| Formula | Space group | Method | Result |
|---|---|---|---|
| InAg3GeO5 | Amm2, orthorhombic | r2SCAN | volumetric mass density 7.27 g/cm³; E_compound − E_competing phases 34 meV atom⁻¹; cohesive energy E_c 3.97 eV/atom |
| Os3GdB2 | P6/mmm, hexagonal | r2SCAN | volumetric mass density 15.48 g/cm³; E_compound − E_competing phases 84 meV atom⁻¹; cohesive energy E_c 7.14 eV/atom; DOS at E_F 0.53 per eV per atom |